First-principles data

* RuNiAu$_5$Al (space group Pmm2), using the RuNiCu$_5$Al cell parameters: r2SCAN reflectance at 589 nm 60.97 %, refractive index at 589 nm 2.766, extinction coefficient at 589 nm 3.763, refractive index at 193 nm 1.777, extinction coefficient at 193 nm 1.545
* D019 Ti$_3$In: LAK reflectance at 589 nm 51.40 %, refractive index at 589 nm 2.943, extinction coefficient at 589 nm 2.946, refractive index at 193 nm 1.865, extinction coefficient at 193 nm 2.332
* TaW$_4$Mo$_5$ (space group P4/mmm): MS-PBEl reflectance at 589 nm 56.06 %, refractive index at 589 nm 3.607, extinction coefficient at 589 nm 3.407, refractive index at 193 nm 1.042, extinction coefficient at 193 nm 3.362
* Li$_8$In (space group I4/mmm): r2SCAN reflectance at 589 nm 81.84 %, refractive index at 589 nm 0.629, extinction coefficient at 589 nm 3.347, refractive index at 193 nm 0.470, extinction coefficient at 193 nm 1.140